Calculated properties

According to HSE06 hybrid DFT, a B–Li defect pair (BMg–LiMg) in periclase (magnesia) (charge +1, spin 1/2, about Cs symmetry, nucleus: Mg with 6 O at 2.00 to 2.20 Å, 2.2 Å from the atom with the most spin) (remark: HSE06, which gave the structure, may spread the hole too far) has a ²⁵Mg nuclear quadrupole coupling constant of 4.91 MHz, an electric field gradient asymmetry parameter of 0.04, a net unpaired spin inside the atomic Voronoi polyhedron of 0.007 electrons, a s-orbital spin population in the atom's PAW sphere of -0.003 electrons, an integrated p spin density inside the atomic PAW sphere of 0.001 electrons and a d contribution to the site's PAW-sphere spin magnetisation of 0.003 electrons.